{"formula": "hexagonal Hf3Zr3GeSi2", "sg": "P-62m", "xc": "HSE", "calculated band-gap energy [eV]": 0.00}
{"formula": "tetragonal MgCu2GeSe4 (100)", "sg": "I-42m", "case": "11.4 Å thick film", "xc": "HISS", "calculated band-gap energy [eV]": 1.80}
{"formula": "tetragonal TiAu2Cu (110)", "sg": "P4/mmm", "case": "4.2 Å thick film", "xc": "HSE", "calculated band-gap energy [eV]": 0.00}
{"formula": "tetragonal MgPd5Ag4 (101)", "sg": "P4/mmm", "case": "12.3 Å thick film", "xc": "HISS", "calculated band-gap energy [eV]": 0.00}
{"formula": "tetragonal Nb5Mo4Co (110)", "sg": "P4/mmm", "case": "9.0 Å thick film", "xc": "GGA-PBEsol", "calculated band-gap energy [eV]": 0.00}
{"formula": "rhombohedral ZnTiF6 (zinc hexafluorotitanate)", "sg": "R-3", "case": "(11-20) surface, 13.3 Å thick film", "xc": "HSE", "calculated band-gap energy [eV]": 4.08}
{"formula": "BaGaAl", "sg": "P4/nmm", "case": "(100) surface, 4.4 Å film", "xc": "SCAN+rVV10", "calculated band-gap energy [eV]": 0.22}
{"formula": "monoclinic Pt2NiCu3 (100)", "sg": "C2/m", "case": "7.8 Å thick film", "xc": "GGA-PBEsol", "calculated band-gap energy [eV]": 0.00}
{"formula": "monoclinic GeSi5 (001)", "sg": "P21/m", "case": "H-terminated 9.5 Å slab", "xc": "HSE", "calculated band-gap energy [eV]": 1.66}
{"formula": "Sn2TeS6", "sg": "P-31m", "xc": "HSE06+D3", "calculated band-gap energy [eV]": 1.49}
{"formula": "rhombohedral SrCaRuCuO6", "sg": "R3", "xc": "GGA-PBEsol", "calculated band-gap energy [eV]": 0.00}
{"formula": "hexagonal ScSb (scandium antimonide)", "sg": "P63/mmc", "case": "(11-20) surface, 4.1 Å thick film", "xc": "WC", "calculated band-gap energy [eV]": 0.58}
{"formula": "WSi3O8", "sg": "C222", "xc": "GGA-PBEsol", "calculated band-gap energy [eV]": 0.00}
{"formula": "rhombohedral Na2TcI6", "sg": "R-3", "case": "isolated sheet, 2L", "xc": "HSE", "calculated band-gap energy [eV]": 0.00}
{"formula": "orthorhombic ZrTaNi4Si4", "sg": "Cmmm", "xc": "HISS", "calculated band-gap energy [eV]": 0.00}
{"formula": "GaAl3P2As2", "sg": "P3m1", "case": "(11-20) surface, 3.9 Å film", "xc": "HSE", "calculated band-gap energy [eV]": 2.77}
{"formula": "orthorhombic VCoNi2Si5 (010)", "sg": "Imm2", "case": "3.8 Å thick film", "xc": "HSE", "calculated band-gap energy [eV]": 0.25}
{"formula": "monoclinic La5Si2O12", "sg": "C2/m", "xc": "GGA-PBEsol", "calculated band-gap energy [eV]": 0.00}
{"formula": "Bi5SbSe2Te7", "sg": "Cm", "case": "sheet, 2 layers", "xc": "HSE06+D3", "calculated band-gap energy [eV]": 0.89}
{"formula": "RuIr3", "sg": "P4/mmm", "case": "(110) surface, 7.6 Å film", "xc": "LDA", "calculated band-gap energy [eV]": 0.00}
{"formula": "orthorhombic TiAl5", "sg": "Cmmm", "xc": "r²SCAN", "calculated band-gap energy [eV]": 0.00}
{"formula": "orthorhombic Ta5Nb3Co", "sg": "Imm2", "xc": "r²SCAN", "calculated band-gap energy [eV]": 0.00}
{"formula": "tetragonal CsBaTeF", "sg": "P4/nmm", "xc": "SCAN0", "calculated band-gap energy [eV]": 2.73}
{"formula": "tetragonal CeOsSi3 (100)", "sg": "I4mm", "case": "12.5 Å thick film", "xc": "r2SCAN+rVV10", "calculated band-gap energy [eV]": 0.00}